Compound, Case, Theory, Remark, Isotropic HFCC for lanthanum-139 [MHz], Axial component T of the ¹³⁹La A-tensor (A∥ = a_iso + 2T) [MHz]
A-type La2O3, "O self-interstitial, charge +1, spin 1/2, about Ci symmetry, nucleus: La with 7 O at 2.28 to 2.73 Å, 2.55 Å from the atom with the most spin, mean of 2 alike", r2SCAN on HSE06 geometries, this charge is never the stable one; the isotropic part lacks core polarization, 20.5, 23.1